First-principles data

r2SCAN meta-GGA predicts that NaSrWReO8 (space group I-4, No. 82) has a magnetization M of 0.0 μB/atom. r2SCAN meta-GGA predicts that Be2Zn (space group Fd-3m, No. 227) has a magnetization M of 0.0 μB/atom. r2SCAN+rVV10 predicts that YInP2 (space group P3m1, No. 156) has a magnetization M of 0.0 μB/atom. r2SCAN meta-GGA predicts that K3SrCaY3Mn4O16 (space group Cm, No. 8) has a magnetization M of 0.2 μB/atom. r2SCAN meta-GGA gives Ca2As2O7 (space group P21, No. 4) a magnetization M of 0.0 μB/atom. r2SCAN meta-GGA gives Cs2La2Ti3O10 (space group I4/mmm) a magnetization M of 0.0 μB/atom. r2SCAN+rVV10 predicts that CsAlWSi2N5 (space group P3, No. 143) has a magnetization M of 0.0 μB/atom. HSE06 hybrid DFT predicts that Na3TaO4 (space group I-43m) has a magnetization M of 0.0 μB/atom.